Formula	System	Theory	Remark	Result
La_Ta in an amorphous-Al2O3 stack between TaN(001) electrodes carrying 4.8×10¹⁴ additional O per cm²	interface #1, 0.8 Å from the electrode's outermost atomic layer, first shell of 5 N and 1 O, 8.0×10¹³/cm²	LAK	one site in one model; includes a wider rearrangement of the stack; only its sign was checked against measurements	shift of the electron barrier (positive if the effective work function rises) -0.14 eV
bare (-111)-oriented monoclinic ZrO2 surface	ordered monolayer of the sulfonic acid C18H38O3S (R-SO3H → RSO3* + H*, R = octadecyl, H* on a surface anion)	BEEF-vdW on rev-vdW-DF2 geometries	this kind of calculation missed its lab check	packing density with the lowest energy per molecule (out of 2.25 and 4.51) 2.25 molecules/nm²
gas-phase reaction Se(NiPr2)2 → Se(NiPr2) + NiPr2	-	ωB97M-V//PBE0-D3(BJ)	not checked against measurements	bond dissociation enthalpy at 298 K 156.8 kJ/mol; Gibbs energy of reaction at 298 K and 1 bar 94 kJ/mol; Gibbs energy of reaction at 500 K and 1 bar 50 kJ/mol; Gibbs energy of reaction at 700 K and 1 bar 7 kJ/mol
AlMe3 adsorbed on fluorinated α-Al2O3(0001), with 15.3 bridging F per nm²	coverage 0.73 per nm², intact	rev-vdW-DF2//r2SCAN+rVV10	not checked against measurements; counts from the monomer, though the vapour can be largely dimers	adsorption energy (negative if bound) -0.34 eV